DFT results

compound; space group; theory; result
Ca8MnFe2N8; C2/m; r2SCAN; "volumetric mass density 3.28 g/cm3; energy relative to competing phases 39 meV atom⁻¹; cohesive energy 4.48 eV per atom; density of states at the Fermi level 0.11 per eV per atom"
Ca2MgAs2; Cmc2_1; r2SCAN+rVV10; "volumetric mass density 3.39 g/cm3; energy relative to competing phases -10 meV atom⁻¹; cohesive energy 3.75 eV per atom"
layered perovskite NaLaTiO4; -; r2SCAN+U; volumetric mass density 4.90 g/cm3
La2Fe2Se5; Cmc21; r2SCAN; "volumetric mass density 6.17 g/cm3; energy relative to competing phases 40 meV atom⁻¹; cohesive energy 4.76 eV per atom"